## AlB2InP4 (No. 38)
r²SCAN results
ΔHf: -0.17 eV per atom